Simulation summary

rev-vdW-DF2 gives Ge2BiAsSe2 (P21/m) (superlattice with 2/2 periodicity) a theoretical band-gap energy of 0.00 eV.